CoPdNi (P3m1), -3% biaxial strain in the (11-20) plane, other dimensions held | PBE | ⟨d_NN⟩: 2.447 Å | shortest center-to-vertex distance in the Ni coordination polyhedron: 2.384 Å | distance from Ni to its farthest first-shell neighbor: 2.632 Å
Al2AsSb (P-4m2), on the lattice of Ga2AsSb | PBE | ⟨d_NN⟩: 2.577 Å | average distance from the Al site to its 4 nearest neighbors: 2.594 Å
BrLiO₄, freestanding sheet | PBEsol | ⟨d_NN⟩: 1.703 Å | thickness excluding van der Waals radii: 1.903 Å | unit-cell edge length a: 4.408 Å | average distance from the Br site to its 4 nearest neighbors: 1.640 Å
trigonal AlInPSb (#156), on the lattice of InGaPSb | PBEsol | ⟨d_NN⟩: 2.555 Å | average distance from the Al site to its 4 nearest neighbors: 2.543 Å
hexagonal GaHfHg (#187), on the lattice of HfAuGa | PBE | ⟨d_NN⟩: 2.734 Å | average distance from the Hg site to its 3 nearest neighbors: 2.587 Å
orthorhombic NiPtW (#44), +2.4% shear strain between [001] and [100] | PBEsol | ⟨d_NN⟩: 2.619 Å | shortest center-to-vertex distance in the Pt coordination polyhedron: 2.618 Å | distance from Pt to its farthest first-shell neighbor: 2.715 Å
spinel nickel(II) chromite (#227), -2.25% uniaxial strain along [001], other dimensions held | PBEsol | ⟨d_NN⟩: 1.932 Å | shortest center-to-vertex distance in the Cr coordination polyhedron: 1.948 Å | distance from Cr to its farthest first-shell neighbor: 1.954 Å
monoclinic ordered SnS₀.₄Se₀.₆ (#12), on the lattice of Pb5S2Se3 | PBEsol | ⟨d_NN⟩: 2.972 Å | average distance from the Sn site to its 6 nearest neighbors: 3.012 Å
Sc2O3 (C2/m), -3.6% uniaxial strain along [001], other dimensions held | r²SCAN | ⟨d_NN⟩: 2.020 Å | shortest center-to-vertex distance in the Sc coordination polyhedron: 1.995 Å | distance from Sc to its farthest first-shell neighbor: 2.357 Å
AsBiSTe₂, freestanding sheet, on the lattice of BiSbSTe2 | PBE | ⟨d_NN⟩: 2.878 Å | thickness excluding van der Waals radii: 6.818 Å | average distance from the As site to its 6 nearest neighbors: 2.964 Å
orthorhombic ordered Hf₀.₅Zr₀.₅Se₂ (#65), on the lattice of HfVSe4 | PBEsol | ⟨d_NN⟩: 2.544 Å | average distance from the Zr site to its 6 nearest neighbors: 2.559 Å
monoclinic CdHg₂S₄Zn (#8), +1.5% shear strain between [010] and [100] | PBE | ⟨d_NN⟩: 2.468 Å | shortest center-to-vertex distance in the S coordination polyhedron: 2.357 Å | distance from S to its farthest first-shell neighbor: 2.617 Å
Sb2O2ClBr, sheet | PBEsol | ⟨d_NN⟩: 2.498 Å | thickness excluding van der Waals radii: 5.576 Å | unit-cell edge length a: 3.757 Å | unit-cell edge length b: 7.506 Å | average distance from the Sb site to its 4 nearest neighbors: 2.241 Å
tetragonal Ag₂Cu₂SeTe (#99), on the lattice of Na2Cu2SeTe | r²SCAN | ⟨d_NN⟩: 2.700 Å | average distance from the Ag site to its 9 nearest neighbors: 2.942 Å
MgS₂Sn, freestanding sheet, +2% uniaxial strain along a shortest lattice vector | r²SCAN | ⟨d_NN⟩: 2.474 Å | thickness excluding van der Waals radii: 4.691 Å | shortest center-to-vertex distance in the Mg coordination polyhedron: 2.319 Å | distance from Mg to its farthest first-shell neighbor: 2.322 Å | in-plane transverse strain: -1.311 %
Zn2CdPb (F-43m) | r²SCAN (remark: doubtful) | ⟨d_NN⟩: 3.042 Å
trigonal Ga₂In₂Se₃Te (#156), +0.75% shear strain between [1-100] and [0001] | r2SCAN+D3(BJ) | ⟨d_NN⟩: 2.583 Å | shortest center-to-vertex distance in the Ga coordination polyhedron: 2.438 Å | distance from Ga to its farthest first-shell neighbor: 2.636 Å
hexagonal AlB₅N₆ (#189), +4.5% biaxial strain in the (0001) plane, other dimensions held | PBE+D3(BJ) | ⟨d_NN⟩: 1.552 Å | shortest center-to-vertex distance in the B coordination polyhedron: 1.475 Å | distance from B to its farthest first-shell neighbor: 1.592 Å
tetragonal Al₂NiRu (#123), +1.5% shear strain between [100] and [001] | PBE | ⟨d_NN⟩: 2.546 Å | shortest center-to-vertex distance in the Al coordination polyhedron: 2.545 Å | distance from Al to its farthest first-shell neighbor: 3.002 Å
potassium fluoride, freestanding sheet | PBEsol | ⟨d_NN⟩: 2.599 Å | thickness excluding van der Waals radii: 2.676 Å | unit-cell edge length a: 3.675 Å | average distance from the K site to its 5 nearest neighbors: 2.605 Å
rhombohedral Bi₂Pd₃S₂ (#166), +2.4% shear strain between [0001] and [1-100] | PBEsol | ⟨d_NN⟩: 2.481 Å | shortest center-to-vertex distance in the Bi coordination polyhedron: 2.801 Å | distance from Bi to its farthest first-shell neighbor: 3.026 Å
ScGe2SbTe5 (P3m1), +1% biaxial strain in the (0001) plane, other dimensions held | rev-vdW-DF2 | ⟨d_NN⟩: 2.946 Å | shortest center-to-vertex distance in the Sc coordination polyhedron: 2.897 Å | distance from Sc to its farthest first-shell neighbor: 3.034 Å
24R-carborundum, +4.5% shear strain between [1-100] and [0001] | PBE | ⟨d_NN⟩: 1.885 Å | shortest center-to-vertex distance in the C coordination polyhedron: 1.881 Å | distance from C to its farthest first-shell neighbor: 1.915 Å
tetragonal O₉SnSr₃Ti₂ (#123), +4.5% biaxial strain in the (001) plane, other dimensions held | PBE | ⟨d_NN⟩: 2.193 Å | shortest center-to-vertex distance in the Sn coordination polyhedron: 2.093 Å | distance from Sn to its farthest first-shell neighbor: 2.098 Å
Ga3Ni2 (P-3m1), on the lattice of Al3Ni2 | PBE | ⟨d_NN⟩: 2.438 Å | first-shell ⟨d⟩ at the Ga site: 2.630 Å
trigonal AlGaInP₃ (#156), on the lattice of InGaAlAs3 | PBE | ⟨d_NN⟩: 2.502 Å | average distance from the P site to its 4 nearest neighbors: 2.553 Å
orthorhombic MoReS₃Se (#25), +1.2% shear strain between [001] and [100] | PBE+D3(BJ) | ⟨d_NN⟩: 2.411 Å | shortest center-to-vertex distance in the Se coordination polyhedron: 2.526 Å | distance from Se to its farthest first-shell neighbor: 2.541 Å
monoclinic AlN₃Nb₂ (#12), on the lattice of Nb2VN3 | PBEsol | ⟨d_NN⟩: 2.066 Å | average distance from the Al site to its 6 nearest neighbors: 2.033 Å
ordered GeS₁.₅Se₀.₅, freestanding sheet | PBEsol | ⟨d_NN⟩: 2.425 Å | thickness excluding van der Waals radii: 2.927 Å | unit-cell edge length a: 3.437 Å | unit-cell edge length b: 5.954 Å | average distance from the Ge site to its 6 nearest neighbors: 2.440 Å
WMoSe4, sheet | PBEsol | ⟨d_NN⟩: 2.529 Å | thickness excluding van der Waals radii: 3.742 Å | unit-cell edge length a: 3.241 Å | unit-cell edge length b: 5.888 Å | average distance from the Se site to its 3 nearest neighbors: 2.554 Å
tetragonal CaSe₂ (#139), +3% uniaxial strain along [001], other dimensions held | PBE+D3(BJ) | ⟨d_NN⟩: 2.649 Å | shortest center-to-vertex distance in the Se coordination polyhedron: 2.462 Å | distance from Se to its farthest first-shell neighbor: 2.462 Å
LaCr2B6 (Immm), on the lattice of ThCr2B6 | r²SCAN | ⟨d_NN⟩: 1.971 Å | average distance from the La site to its 26 nearest neighbors: 3.056 Å